Calculated properties

| Compound | Symmetry | System | Method | Remark | Result |
|---|---|---|---|---|---|
| Cr4WC4N | R-3m, #166 | - | HSE06 | - | net magnetization 0.91 μB per atom |
| PuPd2Si2 | I4/mmm, #139 | under biaxial strain of +1.6% in the (110) plane | PBEsol | - | relative change in the (110) interplanar spacing -2.095 % |
| CaNiSi3 | Cmmm, #65 | - | PBEsol | - | calculated energy band gap 0.00 eV |
| Co2Ga2Sn | P-3m1 | - | r2SCAN | - | cell volume per atom 14.8 Å³/atom |
| LiNbRhAl | F-43m, #216 | - | MACE-MPA-0 (machine-learned potential) | - | longitudinal sound velocity v_l (polycrystalline) 6.631 km/s; aggregate shear-wave velocity V_S 3.775 km/s; elastic-constant Debye temperature T_D 512.4 K |
| C4H10Cl2N10Zn | C2/c, #15 | under biaxial strain of +3.6% in the (001) plane | PET-MAD-S 1.6+D3(BJ) (machine-learned potential) | - | E_strained − E_unstrained 1.820 meV atom⁻¹; average in-plane stress (tensile positive) 0.671 GPa |
| MnZnS2 | P3m1, #156 | antiferromagnetic order between adjacent (10-10) planes | LDA | - | net magnetization 0.00 μB per atom |
| LaZnGa | P63mc, #186 | - | HSE06 | - | electronic DOS in a window of about ±0.2 eV centered on the Fermi energy 0.098 states/eV per atom |
| SrCaSSe | R3m, #160 | - | LDA | - | calculated energy band gap 1.98 eV |
| K2SrPbSn2O7 | P3, #143 | - | r2SCAN | - | calculated energy band gap 3.24 eV |
| Pd2Sb | Cmc21 | - | r2SCAN+SOC | - | cell volume per atom 17.6 Å³/atom |
| GeSi5 | P-3m1, #164 | uniaxial [0001] strain of +2% | GFN1-xTB (tight binding) | without LO-TO splitting | highest Γ-point phonon frequency 440 cm^-1 |